HSE06 on r2SCAN geometries run on a-InGaO (In:Ga = 1:5), Ga atom (bonded to 4 O; 3.91 Å from the defect) at an O vacancy holding one H (charge +1; as H on metal; the missing O was bonded to 1 In and 2 Ga; nearest metals Ga at 1.7 Å, Ga at 1.8 Å, In at 2.6 Å, Ga at 3.3 Å and In at 3.7 Å) (remark: such values missed their lab check; a learned potential made the glass) finished: quadrupole coupling C_Q of ⁷¹Ga = -23.3 MHz
r2SCAN+rVV10 run on perovskite-phase BaTiO₃ with Pb occupying 6 of the Ba sites in 8 formula units, one quasi-random cell, stress-free, space group P4mm (remark: not checked against measurements) finished: effective coordination number of Ba = 11.6, largest displacement of Ba from its ideal site = 0.18 Å, mean bond length of Ti = 1.924 Å, shortest bond of Ti = 1.780 Å, effective coordination number of Ti = 4.9, largest displacement of Ti from its ideal site = 0.29 Å
DFT-PBEsol run on strontium fluoride (SrF₂) (Fm-3m), fluorite-type structure finished: lattice constant a = 5.761 Å; vs experimental value: a = 5.794 Å (fluorite type (C1))
BEEF-vdW on rescaled rev-vdW-DF2 geometries run on boron diffusion from below toward the Ru(10-10) surface, 1.4 B atoms/nm², from its most stable site up to 2.15 Å deep to that on the surface (remark: not checked against measurements; a host atom moved far off its site) finished: overall barrier (without zero-point energy) = 0.84 eV
r2SCAN+rVV10 run on EtOH adsorbed on bare rutile GeO2(110), coverage 0.93 per nm², intact finished: net Bader charge on the adsorbate = 0.11 e, vacuum level shift on adsorption = -1.04 eV
r2SCAN+rVV10 run on tetragonal (P42/nmc) Hf0.5Zr0.5O2 with Pr on 18.8% of the cation sites and compensating vacancies on 4.69% of the O sites, stress-free, one quasi-random Hf13Zr13Pr6O61 cell (remark: the tetragonal cell is distorted, and is tetragonal only on average; the cell is held, and may deform if free; nearer to cubic than to tetragonal) finished: mean Born effective charge of Pr = 4.15 e, mean Born effective charge of Hf = 5.26 e, mean Born effective charge of Zr = 5.35 e, mean Born effective charge of O = -2.67 e
r2SCAN+rVV10 run on isolated Pt adatom on Ir(100) finished: distance to the nearest Ir atom (at its lowest site) = 2.60 Å, height above the clean surface's outermost atom (at its lowest site) = 1.76 Å, Bader charge (at its lowest site) = -0.18 e, magnitude of its Hirshfeld spin moment (at its lowest site) = 0.00 μB
DFT-r2SCAN run on amorphous In-Zn oxide (In:Zn = 1:3), O atom (bonded to 1 In and 3 Zn; to 1 In and 2 Zn without the defect; 2.96 Å from the defect) at an O vacancy holding one H (charge +1; as H on metal; the missing O was bonded to 4 Zn; nearest metals Zn at 1.9 Å, Zn at 2.0 Å, Zn at 2.0 Å, Zn at 3.0 Å and Zn at 3.5 Å) (remark: such values missed their lab check; a learned potential made the glass) finished: quadrupole coupling C_Q of ¹⁷O = 4.66 MHz, field-gradient asymmetry η = 0.86